With r²SCAN, we obtain for Cu substituting for Ti at the Σ5 (310)[001] symmetric tilt grain boundary in rock-salt TiN (most stable site, one solute atom per 0.57 nm²) a minimum Cu-N distance from the solute of 2.07 Å, a minimum Cu-Ti distance from the solute of 2.82 Å, a Bader partial charge of the Cu impurity atom of 0.61 e and a Cu solute Voronoi volume of 12.4 Å3.